NiCu in P-6m2, No. 187
functional: r2SCAN
max. atomic-sphere spin moment m_s: 0.44 μB

manganese aluminum in Pmma, No. 51
functional: r2SCAN
max. atomic-sphere spin moment m_s: 3.27 μB
altermagnetic stabilisation energy, min E_other − min E_AM: -76 meV per magnetic atom
experiment: MnAl (τ, P4/mmm): ordered moment 1.94 μB (for Mn)